Simulation summary

tetragonal Rh<sub>2</sub>Co<sub>3</sub> (I4/mmm, No. 139) by OFR2 => total magnetic moment per atom 1.11 μ_B/atom
tetragonal BaCrS<sub>2</sub> (P4/nmm, No. 129), (001)-plane biaxial strain: +3%, cell clamped out of plane by HSE06 => total magnetic moment per atom 1.00 μ_B/atom
tetragonal HgCoC<sub>4</sub>N<sub>4</sub>Se<sub>4</sub> (I-4, No. 82), biaxially strained by -1.6% in the (001) plane by HSE06 => total magnetic moment per atom 0.21 μ_B/atom
monoclinic NiGe<sub>2</sub>F<sub>6</sub> (C2/m, No. 12) by HSE06 => total magnetic moment per atom 0.22 μ_B/atom
cubic CoNi (Pm-3m, No. 221) by LDA => total magnetic moment per atom 1.13 μ_B/atom; vs experimental value: CoNi (Fm-3m): saturation moment per atom 1.2 μB (extrapolated to 0 K and infinite field, magnetic induction)
hexagonal UCo<sub>6</sub>Ge<sub>6</sub> (P6/mmm, No. 191), uniaxial ε_[11-20] = +2.4%, ε<sub>⊥</sub> = 0 by PBEsol (remark: doubtful) => total magnetic moment per atom 0.18 μ_B/atom
Ni2In-type MnFeGe, +1% [1-100] uniaxial strain by r2SCAN => total magnetic moment per atom 1.77 μ_B/atom
rhombohedral KRhF<sub>6</sub> (R-3, No. 148) by rSCAN => total magnetic moment per atom 0.25 μ_B/atom
tetragonal IrCoPb<sub>2</sub> (P4/mmm, No. 123) by TASK => total magnetic moment per atom 0.53 μ_B/atom
trigonal AgNiRhCl<sub>6</sub> (P-31m, No. 162) by M05-2X => total magnetic moment per atom 0.22 μ_B/atom
orthorhombic Fe<sub>3</sub>PdPtNi<sub>7</sub> (Pmmm, No. 47) by HSE06 => total magnetic moment per atom 1.43 μ_B/atom
monoclinic Rh<sub>3</sub>Co<sub>4</sub>Ni (Pm, No. 6) by BEEF-vdW => total magnetic moment per atom 1.15 μ_B/atom
tetragonal FePd<sub>2</sub>Zn (I4/mmm, No. 139), up-up-down-down magnetic structure by HSE06 => total magnetic moment per atom 0.00 μ_B/atom
double perovskite Ba<sub>2</sub>NiMoO<sub>6</sub> (Fm-3m, No. 225) by sX-LDA => total magnetic moment per atom 0.20 μ_B/atom
rhombohedral Mg<sub>7</sub>CuO<sub>8</sub> (R-3m, No. 166), P = 5 GPa by PBEsol => total magnetic moment per atom 0.06 μ_B/atom
tetragonal Co<sub>2</sub>AuSn (P4/mmm, No. 123) by PBEsol => total magnetic moment per atom 0.30 μ_B/atom
Co3Pd (Imm2) by LDA => total magnetic moment per atom 1.34 μ_B/atom
hematite (Fe<sub>2</sub>O<sub>3</sub>), P = 10 GPa by PBEsol => total magnetic moment per atom 0.40 μ_B/atom; vs experimental value: Fe2O3 (α (hematite), R-3c) at ambient pressure: saturation moment per atom 0.002 μB (in a saturating field, along perpendicular to [111], weak ferromagnetic moment of canted antiferromagnet)
orthorhombic Cs<sub>2</sub>MgCoAg<sub>2</sub>S<sub>4</sub> (C222, No. 21) by PBEsol => total magnetic moment per atom 0.30 μ_B/atom
Fe2Pd3Ni3 (Pmmm), -2% biaxial strain in the (001) plane by mBEEF => total magnetic moment per atom 1.25 μ_B/atom
orthorhombic TaRuCoAl (Pmmm, No. 47) by PBEsol => total magnetic moment per atom 0.17 μ_B/atom
monoclinic FeCoPd<sub>4</sub>Si<sub>10</sub> (C2/m, No. 12) by r2SCAN => total magnetic moment per atom 0.08 μ_B/atom
tetragonal FeNi<sub>4</sub>Zn<sub>3</sub> (P4/mmm, No. 123), biaxially strained by +2% in the (001) plane by r2SCAN => total magnetic moment per atom 0.49 μ_B/atom
tetragonal MoCrPt<sub>6</sub> (P4/mmm, No. 123) by r2SCAN => total magnetic moment per atom 0.58 μ_B/atom